Computed values

Sc3AsS2(10-10) (P-3m1) (6.4-Å-thick slab) was studied in GGA-PBEsol, where its WF equals 3.66 eV.
The (100) surface of MgLaSn (I4/mmm) (6.8 Å film) was studied in SOGGA, where its WF equals 3.25 eV.
Ir2Zr2La(100) (I4/mmm) (6.8-Å-thick slab) was studied in GGA-PBEsol, where its WF equals 3.73 eV.
Within DFT-LDA, In4SbSe3(100) (I4/mmm) (11.8-Å-thick slab) is found to have a WF of 4.54 eV.
Al3Ga2Zr(001) (C2/c) (11.7-Å-thick slab) was studied in r2SCAN+SOC, where its WF equals 4.11 eV.
Within r2SCAN meta-GGA, HfNiAs2(100) (P4/nmm) (9.5-Å-thick slab) is found to have a WF of 4.50 eV.
Within GGA-PBEsol, RuNb4(110) (C2/m) (12.7-Å-thick slab) is found to have a WF of 4.13 eV.
A (11-20) film of InAgTi (slab thickness of about 9 Å) was studied in HSE06 hybrid DFT, where its WF equals 4.51 eV.
CuAg9(101) (P4/mmm) (11.3-Å-thick slab) was studied in DFT-LDA (remark: doubtful), where its WF equals 4.67 eV.
A (101) film of ZnW4Ta5 (film thickness ~13 Å, {510}-oriented with respect to the parent cubic axes, Nb in place of the outermost Ta) was studied in GGA-PBEsol, where its WF equals 4.01 eV.
Within TASK, the (010) surface of InAlPSb (P21/m) (9.9 Å film) is found to have a WF of 4.30 eV.
GaPd4Y5(110) (P4/mmm) (7.4-Å-thick slab) was studied in HSE06 hybrid DFT, where its WF equals 3.31 eV.